Arsenic at the magnesium position in B1 MgO (neutral, 1 unpaired electron, 1e20 defects/cm³) was studied in r2SCAN + T-matrix and Boltzmann transport (remark: this method missed its lab check; leaves out scattering by the defect's spin or reorientation), where its LTC at 300 K with the defect modelled solely by its mass difference ΔM equals 45.2 W/(m·K) and its κ$_{L}$ (300 K, defect IFC perturbation only) equals 37.6 W/(m·K).
Si on N's site in wurtzite GaN in P63mc (neutral, 1 unpaired electron, 1e20 defects/cm³) was studied in PBEsol (partly with r2SCAN force constants) + T-matrix and Boltzmann transport (remark: the same calculation in r2SCAN missed its lab check; leaves out scattering by the defect's spin or reorientation; the change in the bonds probably reaches beyond the atoms calculated; from a small supercell, whose images affect the defect strongly), where its κ$_{lat}$ perpendicular to c at 300 K equals 73.2 W/(m·K) and its κ$_{ph}$(300 K) along c equals 81.3 W/(m·K).
Within r2SCAN + T-matrix and Boltzmann transport, iron at the gallium position in corundum-type Ga$_{2}$O$_{3}$ (charge +2, 3 unpaired electrons, no free-carrier scattering, averaged over directions) (remark: this method missed its lab check on dopants that give free carriers; the defect's scattering is probably a little low; leaves out scattering by the defect's spin or reorientation) is found to have a phonon thermal conductivity at 300 K and a defect density of 1 × 10¹⁷ cm⁻³ of 16.3 W/(m·K), a κ$_{lat}$(300 K) at a defect concentration of 1×10¹⁸ cm⁻³ of 16.3 W/(m·K), a lattice thermal conductivity (LTC) with 1 × 10^19 defects/cm^3 at T = 300 K of 16.2 W/(m·K), a lattice thermal conductivity at 300 K for a defect concentration of 1 × 10²⁰ cm⁻³ of 14.8 W/(m·K) and a phononic thermal conductivity at 300 K with 1 × 10²¹ defects per cubic centimetre of 9.81 W/(m·K).
Selenium at the oxygen position in monoclinic HfO$_{2}$ in P2$_{1}$/c, no. 14 (threefold O site, neutral, Se relaxed off the site, 1e20 defects/cm³, axes a < b < c) was studied in r2SCAN + T-matrix and Boltzmann transport (remark: this method missed its lab check; the host's anharmonic force constants fit less well than usual), where its lattice contribution to the thermal conductivity parallel to a at 300 K equals 10.5 W/(m·K), its lattice thermal conductivity along the b axis at 300 K equals 11.5 W/(m·K) and its lattice thermal conductivity κ$_{L}$ along c* at 300 K equals 9.04 W/(m·K).
Interstitial C in β-Si3N4 in P63/m (charge -2, no free-carrier scattering, 1e20 defects/cm³) was studied in r2SCAN + T-matrix and Boltzmann transport (remark: this method missed its lab check on dopants that give free carriers; the defect's scattering is probably a little low; this method makes the pure crystal's conductivity far too high), where its κ$_{lat}$ perpendicular to c at 300 K equals 63.4 W/(m·K) and its κ$_{ph}$(300 K) along c equals 118 W/(m·K).
Tungsten at the carbon position in 4H-SiC (4H polytype, hexagonal (h) C site, charge +2, W relaxed off the site, like an interstitial beside a vacancy, no free-carrier scattering, 1e20 defects/cm³) was studied in HSE06 (partly with r2SCAN force constants) + T-matrix and Boltzmann transport (remark: the same calculation in r2SCAN missed its lab check on dopants that give free carriers; the defect's scattering is probably a little low; from a small supercell, whose images affect the defect strongly), where its κ$_{lat}$ perpendicular to c at 300 K equals 88.3 W/(m·K) and its κ$_{ph}$(300 K) along c equals 85.0 W/(m·K).
Fe on B's site in BN in F-43m (charge -1, 4 unpaired electrons, no free-carrier scattering) was studied in r2SCAN + T-matrix and Boltzmann transport (remark: this method missed its lab check on dopants that give free carriers; the defect's scattering is probably a little low; leaves out scattering by the defect's spin or reorientation), where its phonon thermal conductivity at 300 K and a defect density of 1 × 10¹⁷ cm⁻³ equals 811 W/(m·K), its κ$_{lat}$(300 K) at a defect concentration of 1×10¹⁸ cm⁻³ equals 783 W/(m·K), its lattice thermal conductivity (LTC) with 1 × 10^19 defects/cm^3 at T = 300 K equals 646 W/(m·K), its lattice thermal conductivity at 300 K for a defect concentration of 1 × 10²⁰ cm⁻³ equals 332 W/(m·K) and its phononic thermal conductivity at 300 K with 1 × 10²¹ defects per cubic centimetre equals 104 W/(m·K).
Within PBEsol (partly with r2SCAN force constants) + T-matrix and Boltzmann transport, silicon at the oxygen position in c-In$_{2}$O$_{3}$ (charge +4, Si relaxed off the site, like an interstitial beside a vacancy, no free-carrier scattering) (remark: the same calculation in r2SCAN missed its lab check on dopants that give free carriers; the defect's scattering is probably a little low) is found to have a phonon thermal conductivity at 300 K and a defect density of 1 × 10¹⁷ cm⁻³ of 12.8 W/(m·K), a κ$_{lat}$(300 K) at a defect concentration of 1×10¹⁸ cm⁻³ of 12.4 W/(m·K), a lattice thermal conductivity (LTC) with 1 × 10^19 defects/cm^3 at T = 300 K of 10.4 W/(m·K) and a lattice thermal conductivity at 300 K for a defect concentration of 1 × 10²⁰ cm⁻³ of 5.92 W/(m·K).
Yttrium at the indium position in wurtzite InN in P6$_{3}$mc, no. 186 (neutral, averaged over directions) was studied in r2SCAN + T-matrix and Boltzmann transport (remark: this method missed its lab check), where its phonon thermal conductivity at 300 K and a defect density of 1 × 10¹⁷ cm⁻³ equals 118 W/(m·K), its κ$_{lat}$(300 K) at a defect concentration of 1×10¹⁸ cm⁻³ equals 117 W/(m·K), its lattice thermal conductivity (LTC) with 1 × 10^19 defects/cm^3 at T = 300 K equals 113 W/(m·K), its lattice thermal conductivity at 300 K for a defect concentration of 1 × 10²⁰ cm⁻³ equals 87.0 W/(m·K) and its phononic thermal conductivity at 300 K with 1 × 10²¹ defects per cubic centimetre equals 39.2 W/(m·K).
Iridium at the zinc position in ZnInGaO$_{4}$ in R3m, no. 160 (ordered model, charge +3, no free-carrier scattering, 1e20 defects/cm³, averaged over directions) was studied in r2SCAN + T-matrix and Boltzmann transport (remark: this method missed its lab check on dopants that give free carriers; the real, disordered material conducts heat much less well), where its LTC at 300 K with the defect modelled solely by its mass difference ΔM equals 18.3 W/(m·K).